Simulation summary

an isolated pair of neutral Ca and As atoms (lowest electronic state found, relative to the separate atoms) was studied in scalar-relativistic CCSD(T) (remark: not checked against measurements), where its interaction energy (1.8 Å apart) equals 4.990 eV, its interaction energy (2 Å apart) equals 1.940 eV and its interaction energy (2.2 Å apart) equals 0.419 eV.

CO adsorbed on hydroxylated wurtzite ZnO(10-10), with 3.0 terminal OH, 3.0 bridging OH and 3.0 H2O per nm² (coverage 0.75 per nm², intact) was studied in r2SCAN+rVV10 (remark: at best metastable, as a reacted form is lower in r2SCAN+rVV10), where its shortest nonbonded distance from adsorbate C to surface Zn equals 3.23 Å and its largest change in C-O bond length on adsorption equals 0.000 Å.

dissociation of adsorbed BH$_2$OC(CH$_3$)(CHC(CH$_3$)(O)) into acac* and BH$_2$* on Ru(10$\bar{1}$5) (acac: acetylacetonate) was studied in harmonic transition-state theory on r2SCAN+rVV10//rev-vdW-DF2 (remark: the same calculation in rev-vdW-DF2 missed its lab check on barriers), where its log10 of the forward rate constant in s⁻¹ (200 °C) equals 7.1, its log10 of the forward rate constant in s⁻¹ (300 °C) equals 8.3, its log10 of the forward rate constant in s⁻¹ (400 °C) equals 9.2, its log10 of the backward rate constant in s⁻¹ (300 °C, per site at unit coverages) equals 3.9 and its log10 of the reaction probability per collision from the gas (300 °C) equals 0.0.

the CHCCHCHCHC_ads → CCHCHCHC_ads + CH_ads step on the Ru/Si-terminated surface of CsCl-type RuSi(110) was studied in r2SCAN+rVV10//rev-vdW-DF2 (remark: not checked against measurements), where its reaction energy (each species adsorbed separately) equals 0.52 eV.

Ca$_2$Pd$_3$Ge (R$\bar{3}$m) was studied in HSE06 (remark: not checked against measurements), where its product ρλ of resistivity and mean free path (constant mean free path, along a) equals 34.6 ×10⁻¹⁶ Ω m², its product ρλ of resistivity and mean free path (constant mean free path, along c) equals 17.9 ×10⁻¹⁶ Ω m² and its product ρλ of resistivity and mean free path (constant mean free path, averaged over directions) equals 26.4 ×10⁻¹⁶ Ω m².

Within transition-state theory on r2SCAN+rVV10 (no better than guessing on published processes), the initial uptake of MoO2Cl2 after the inhibitor aniline (100 Pa; a full layer wherever it stays) on bare Mo(110) versus AlN(0001), with NH2 on three in four of the top Al atoms and NH3 on the rest (precursor at 10 Pa) (remark: this method missed its lab check on sticking probabilities; first steps on ideal surfaces, not a film's selectivity; the limits are for a further step that takes 1 s or no time; this approach missed its lab check on selectivity; uptake on AlN is rough; uptake on Mo(110) may be too high) is found to have a lower limit of log10 of the uptake rate on Mo(110) over that on AlN (250 °C) of -5.4, a lower limit of log10 of the uptake rate on Mo(110) over that on AlN (400 °C) of -6.3, a lower limit of log10 of the uptake rate on Mo(110) over that on AlN (550 °C) of -5.0, a upper limit of log10 of the uptake rate on Mo(110) over that on AlN (250 °C) of 5.4, a upper limit of log10 of the uptake rate on Mo(110) over that on AlN (400 °C) of 5.5 and a upper limit of log10 of the uptake rate on Mo(110) over that on AlN (550 °C) of 5.3.

Within HSE06 on r2SCAN geometries, LiTaO3 (R3c) (LiNbO3-type structure, in tension along [2-1-13], other stresses relaxed) (remark: the same calculation in r2SCAN missed its lab check) is found to have an ideal tensile strength (estimated at r2SCAN's peak strain) of 12.4 GPa.

Within r²SCAN, a Zn atom (bonded to 4 O; 3.86 Å from the defect) at an O vacancy (charge 0; the missing O was bonded to 2 In and 2 Zn; nearest metals In at 2.0 Å, Zn at 2.0 Å, Zn at 2.1 Å, In at 2.4 Å and Zn at 3.4 Å) in indium zinc oxide (amorphous, 1 In per 2 Zn) (remark: such values missed their lab check; a learned potential made the glass; it may ionize in a larger cell) is found to have a quadrupole coupling C_Q of ⁶⁷Zn of -16.3 MHz and a field-gradient asymmetry η of 0.28.

PH$_3$ on (010)-oriented NiSi with a mixed Ni/Si terminating layer (crystal axes chosen so that b < a < c) was studied in detailed balance with unit sticking on r2SCAN+rVV10//rev-vdW-DF2 (remark: the same calculation in rev-vdW-DF2 missed its lab check on binding energies), where its log10 of the desorption rate constant in s⁻¹ (200 °C) equals 4.3, its log10 of the desorption rate constant in s⁻¹ (300 °C) equals 6.3 and its log10 of the desorption rate constant in s⁻¹ (400 °C) equals 7.6.

the gas-phase reaction TiEtCl3 → TiEtCl2 + Cl was studied in a collision-limit estimate on r2SCAN-D4//PBE0-D3(BJ) (remark: not checked against measurements), where its log10 of an upper bound on the high-pressure rate constant in s⁻¹ (200 °C) equals -30.9, its log10 of an upper bound on the high-pressure rate constant in s⁻¹ (300 °C) equals -22.5 and its log10 of an upper bound on the high-pressure rate constant in s⁻¹ (400 °C) equals -16.7.

charge-compensated Mg-doped tetragonal HfO$_2$ (P42/nmc) with Mg on 3.12% of cation sites and vacancies on 1.56% of O sites (ε$_{xx}$ = ε$_{yy}$ = -3% referred to the polar phase's (001) plane, this phase's own lowest-energy orientation, one SQS realization, Hf$_{31}$MgO$_{63}$) was studied in PBEsol (remark: not checked against measurements; the tetragonal cell is distorted, and is tetragonal only on average), where its mean optical permittivity equals 5.07.

Within LAK on r2SCAN geometries, an O atom (bonded to 1 In and 2 Ga; 2.53 Å from the defect) at an O vacancy holding two H (charge 0; as two H on metals; the missing O was bonded to 3 Ga; nearest metals Ga at 2.0 Å, Ga at 2.0 Å, Ga at 2.5 Å, Ga at 3.2 Å and Ga at 3.6 Å) in indium gallium oxide (amorphous, 1 In per 5 Ga) (remark: such values missed their lab check; a learned potential made the glass) is found to have a quadrupole coupling C_Q of ¹⁷O of 5.58 MHz.

Within transition-state theory on HSE06-D3(BJ)//r2SCAN+rVV10, the etch step (*Si)GeH(OH)2 → *Si(OH) + GeH(OH)(g) (GeH(OH) leaving) on Si(111) with a single hydrogen atom chemisorbed on each first-layer silicon atom (supercell cross-section 1.15 nm²) (remark: r2SCAN+rVV10 missed its lab check on barriers) is found to have a log10 of the rate constant of crossing the barrier in s⁻¹ (25 °C) of -8.4, a log10 of the rate constant of crossing the barrier in s⁻¹ (250 °C) of 0.6 and a log10 of the rate constant of crossing the barrier in s⁻¹ (600 °C) of 5.4.

Within RPBE-D3//r2SCAN+rVV10, GaMe3 adsorbed on bare Si0.5Ge0.5(100), with buckled dimers (p(2×2)) (coverage 0.82 per nm², reacted: split into GaC2H6 (on Ge) and CH3 (on Si), 1 Ga-C bond opened) (remark: the same calculation in r2SCAN+rVV10 missed its lab check; one random arrangement of the alloy) is found to have a reactive adsorption energy from the gas (negative if exothermic) of -2.13 eV.

A Zn atom (bonded to 4 O at 1.90 to 2.47 Å) in amorphous InGaZnO_x (In/Ga/Zn molar ratio 5/1/3) (non-defective cell, melt-quench realization 2) was studied in r2SCAN with semicore states (remark: such values missed their lab check; a learned potential made the glass), where its quadrupole coupling C_Q of ⁶⁷Zn equals 42.1 MHz.

Within transition-state theory on ωB97M-V//r2SCAN+rVV10, the reaction C-H* + RuO4 → C-(RuO4·H)* at a full inhibitor layer of butylphosphonic acid (bound by BuPO3H2 + OH* → PC4H10O3* + H2O; 0.7 per nm²) on SiOCH model surface of methylated a-SiO$_2$ (2.8 Si-CH$_3$/nm², 1.4 OH/nm²) (supercell area 1.45 nm², p$_{gas}$ = 10 Pa) (remark: not checked against measurements; its electronic state is in doubt; one patch of a glass that a learned potential made; the slab may have a lower form; with estimated vibrations) is found to have a log10 of the rate constant of the reaction from the adsorbed state in s⁻¹ (250 °C) of 0.3.

An In atom (neighbours O at 2.09, 2.11, 2.12, 2.13 and 2.21 Å; nearest metal Zn at 2.98 Å; 3.13 Å from the defect) at interstitial H (charge 0; as H on metal; nearest metals Zn at 1.8 Å, Zn at 1.8 Å, Ga at 3.1 Å, In at 3.1 Å and Zn at 3.2 Å) in amorphous In-Ga-Zn oxide (In:Ga:Zn = 1:1:4) was studied in LAK on r2SCAN geometries (remark: a learned potential made the glass; the structure isn't a minimum in HSE06; this form is never the stable one in HSE06), where its net s spin on the atom (in its PAW sphere) equals -0.002 electrons, its net p spin on the atom (in its PAW sphere) equals -0.002 electrons and its net d spin on the atom (in its PAW sphere) equals 0.000 electrons.

Al(CH3)2F adsorbed on Al-terminated γ-TiAl(110) was studied in optB88-vdW//rev-vdW-DF2 (remark: the same calculation in rev-vdW-DF2 missed its lab check), where its adsorption energy (negative if bound) equals -1.39 eV and its formation energy (against Al(s), CH4(g), HF(g) and H2(g)) equals -1.73 eV.

the gas-phase reaction GaH2(NHtBu) → GaH2(NH2) + Me2C=CH2 was studied in transition-state theory on ωB97M-V//PBE0-D3(BJ) (remark: not checked against measurements), where its log10 of the high-pressure rate constant in s⁻¹ (200 °C) equals -20.5, its log10 of the high-pressure rate constant in s⁻¹ (300 °C) equals -14.5 and its log10 of the high-pressure rate constant in s⁻¹ (400 °C) equals -10.3.

Within rev-vdW-DF2, the reaction ScBr* → Sc* + Br* on Al/Sc-terminated Al3Sc(111) precovered with 13.8 Al per nm² (cell cross-section 1.16 nm^2) (remark: this method puts whole depositions too far uphill) is found to have a reaction energy (each species adsorbed separately) of 1.13 eV.

B on C's site at the single Shockley stacking fault (4,2) on (0001) in SiC (P63mc) (6H polytype, Zhdanov numbers counted towards the Si face, charge -1) was studied in HSE06 on r2SCAN geometries (remark: not checked against measurements), where its segregation energy (on the site nearest the fault plane, negative if bound, from the side of the polar fault on which the guest's energy is lower) equals -0.043 eV.

the gas-phase reaction SbEtCl2 → SbCl2 + Et was studied in PBE0-D3(BJ), where its Sb-C distance to the leaving ligand in the reactant equals 2.154 Å, its total Wiberg-Mayer bond order to the leaving ligand equals 0.92, its relaxed force constant of the bond that breaks equals 197 N/m, its Bader charge on the leaving ligand in the reactant equals -0.27 e and its electronic dissociation energy to unrelaxed fragments equals 270 kJ/mol.

An O atom (bonded to 2 Ga and 1 Zn; 3.02 Å from the defect) at an O vacancy (charge 0; the missing O was bonded to 2 Ga and 2 Zn; nearest metals Ga at 1.5 Å, Ga at 1.7 Å, Zn at 2.5 Å, Zn at 2.6 Å and Ga at 3.3 Å) in gallium zinc oxide (amorphous, 5 Ga per 1 Zn) was studied in HSE06 on r2SCAN geometries (remark: such values missed their lab check; a learned potential made the glass), where its quadrupole coupling C_Q of ¹⁷O equals 6.19 MHz.

Within r2SCAN-D4//ωB97X-D3(BJ), the gas-phase dissociative electron attachment e⁻ + SiH3(OMe) → SiH2(OMe)⁻ + H (remark: not checked against measurements) is found to have a thermochemical threshold energy at 0 K of 2.56 eV.